Calculations on Al2Pt2Sc [P21/m, #11] with DFT-r2SCAN yield a formation energy of -1.12 eV per atom.

Calculations on Ca3Ta3NbN8 [R-3m] with DFT-r2SCAN yield a states at the Fermi level per eV per atom of its element (Ca 3d) of 0.14, a states at the Fermi level per eV per atom of its element (Ta 5d) of 0.50, a states at the Fermi level per eV per atom of its element (Nb 4d) of 0.40 and a states at the Fermi level per eV per atom of its element (N 2p) of 0.096.

Calculations on Ba2NpO10P2 [C2/m, #12] with DFT-HSE06 yield a computed least direct gap of 3.72 eV.

With DFT-r2SCAN, we obtain for YZr2Ag [P4mm] a mean Bader basin volume (Y) of 19.6 Å³, a mean Bader basin volume (Zr) of 23.8 Å³ and a mean Bader basin volume (Ag) of 26.6 Å³.

With r²SCAN+rVV10, we obtain for AuTeI [P21/c] a field gradient Vzz (Te) of -34.8 ×10²¹ V/m², a field gradient's asymmetry (Te) of 0.30, a field gradient Vzz (I) of 57.7 ×10²¹ V/m², a field gradient's asymmetry (I) of 0.16, a quadrupole coupling size (I) of 960 MHz and a highest NQR line (I) of 286 MHz.

With DFT-r2SCAN, we obtain for Pt6HfSc5 [Immm, #71] a wavelength (dip in reflectance) of 450 nm and a reflectance (dip in reflectance) of 13 %.

With DFT-r2SCAN, we obtain for Au6Pd5Mn [Cmmm, #65] a states at the Fermi level per eV per atom of its element (Mn 3d) of 0.11, a states at the Fermi level per eV per atom of its element (Pd 4d) of 0.42 and a states at the Fermi level per eV per atom of its element (Au 5d) of 0.11.

With DFT-r2SCAN, we obtain for Al9Pd3Ca2 [Cmcm, #63] an interband ε2 (0.5 eV) of 33, an interband ε2 (0.75 eV) of 19, an interband ε2 (1 eV) of 15, an interband ε2 (1.25 eV) of 20, an interband ε2 (1.5 eV) of 27 and an interband ε2 (2 eV) of 33.

Calculations on Zr2B [Cmcm, #63] with DFT-r2SCAN yield an electrons per atom (filled shells, Zr 4d) of 3.0, a band centre from the Fermi level (filled shells, Zr 4d) of -1.49 eV, an electrons per atom (filled shells, B 2p) of 2.5 and a band centre from the Fermi level (filled shells, B 2p) of -3.19 eV.

With DFT-r2SCAN, we obtain for MgIn2B2O6 [P-1, #2] a hole mass (at 3° from b) of 1.2 m_e, a hole mass (at 21° from the normal to the bc plane) of 2.6 m_e and a hole mass (at 16° from the normal to the ab plane) of 11 m_e.

With r²SCAN+rVV10, we obtain for NiRu3Sb12 [R-3] a field gradient Vzz (Ni) of -0.58 ×10²¹ V/m², a field gradient's asymmetry (Ni) of 0.00, a quadrupole coupling size (Ni) of 2.26 MHz, a highest NQR line (Ni) of 1.13 MHz, a field gradient Vzz (Ru) of 3.32 ×10²¹ V/m² and a field gradient's asymmetry (Ru) of 0.10.

Calculations on CuNi5Fe6 [Cmmm, #65] with DFT-r2SCAN yield a log moment slope with log volume of 0.52 and a hydrostatic bulk modulus of 188 GPa.